First-principles data

Crystal & Symmetry & System & Theory & Result \\
\hline
Cs4Fe3AuAl3H18 (1-20) surface & P-1 & NM calculation & r2SCAN+rVV10 & surface energy 0.26 J/m2 \\
Mg2IrTcO6 & Pc & - & r²SCAN & energy of formation -1.91 eV/atom \\
Ni5CuZn3 & I4mm & - & r²SCAN & density 9.04 g/cm³; energy above competing phases 39 meV/atom; cohesive energy 3.64 eV/atom; states at Fermi level 0.55 per eV per atom \\
Y2ZnS4 thiospinel & - & - & HSE06 & calculated band gap 1.62 eV \\
Cu5ZnPt2O8 & Immm & - & r2SCAN+U & bulk modulus 170 GPa \\
Mo2Tc2C & R-3m & - & r²SCAN & shear modulus 115 GPa; Young's modulus 305 GPa \\
RaGe2Te3Se2 & Fd-3m & - & G0W0 with spin-orbit coupling & calculated band gap 1.60 eV \\
ZnNb4S8 & F-43m & - & HSE06 & calculated band gap 0.53 eV \\